DFT results

W₂CoIn [I4/mmm] was studied in DFT-r2SCAN, where its total magnetic moment per atom equals 0.00 μB/atom.